Calculated properties

HISS predicts that the (11-20) facet of AlZnAsS (space group R3m) (d_slab = 7.8 Å) has an electron affinity of 3.4 eV.
TASK predicts that the (11-20) facet of CaAl2Si2-type Mg2BaAs2 (d_slab = 13.4 Å) has an electron affinity of 1.6 eV.
r2SCAN+rVV10 gives the (100) facet of Al3AsSb2 (space group I-4m2) (d_slab = 10.6 Å) an electron affinity of 4.4 eV.
r2SCAN+rVV10 gives a sheet of Sb2STe2 (space group R-3m) (2 ML) an electron affinity of 4.3 eV.
HISS gives the (11-20) surface of Cd4ZnO5 (space group R3m) (3.5 Å film) an electron affinity of 3.5 eV.
r2SCAN gives the (11-20) facet of CaRbCl3 (space group R3c) (d_slab = 3.8 Å) an electron affinity of 1.8 eV.
MS-B86bl predicts that the (010) facet of HfFe2PbO6 (space group Pmn2_1) (d_slab = 11.1 Å) (remark: not the ground state) has an electron affinity of 4.6 eV.
HLE17 gives a sheet of Sn5Mg3O8 (space group Cmm2) (2 ML) (remark: doubtful) an electron affinity of 3.4 eV.
r2SCAN predicts that the (010) facet of Al2InScN4 (space group C2/m) (d_slab = 7.6 Å) has an electron affinity of 4.1 eV.
HISS gives a sheet of CrGe2F6 (space group P-1) (2 layers) an electron affinity of 1.6 eV.
SCAN+rVV10 predicts that the (100) facet of ordered Mg0.5Hg0.5Te (space group Pmn2_1) (d_slab = 9.2 Å) has an electron affinity of 4.0 eV.
vdW-DF3-opt2 gives the (11-20) facet of Zn4SSe2Te (space group R3m) (d_slab = 4.0 Å) an electron affinity of 3.6 eV.
r2SCAN predicts that the (100) facet of Bi2CdCa2 (space group Cmc2_1) (d_slab = 9.5 Å) has an electron affinity of 3.5 eV.
LDA gives the (100) facet of Zn2Cd3SeTe4 (space group I-4m2) (d_slab = 4.4 Å) an electron affinity of 3.8 eV.
r2SCAN+rVV10 gives the (001) facet of Hf2MgO5 (space group Cmcm) (d_slab = 15.5 Å) an electron affinity of 1.5 eV.
rev-vdW-DF2 predicts that the (11-20) facet of Cu2MgSe2 (space group R-3m) (d_slab = 11.7 Å) has an electron affinity of 4.6 eV.
HSE06 predicts that the (100) facet of Ga4InAs4Sb (space group Imm2) (d_slab = 8.3 Å) has an electron affinity of 3.8 eV.
r2SCAN predicts that the (100) facet of ordered CdSe0.5Te0.5 (space group P4/nmm) (d_slab = 4.2 Å) has an electron affinity of 4.0 eV.
r2SCAN predicts that the (010) facet of ZrLa2CaO6 (space group P2_1/c) (d_slab = 6.0 Å) has an electron affinity of 1.7 eV.
HISS+SOC predicts that a sheet of Ge3S2I2 (space group C2/m) (2 layers) has an electron affinity of 3.9 eV.
HSEsol predicts that a sheet of YHBrI (space group R3m) (2 ML) (remark: doubtful) has an electron affinity of 2.8 eV.
LDA gives a sheet of ordered In0.75Ga0.25Se (space group Cm) (2 ML) (remark: doubtful) an electron affinity of 4.8 eV.
HSE06 gives the (010) surface of Tl2HfSe3 (space group P21/m) (4.0 Å film) an electron affinity of 3.2 eV.
HSE06 predicts that the (110) facet of InLiK2As2 (space group Cmce) (d_slab = 9.9 Å) has an electron affinity of 2.5 eV.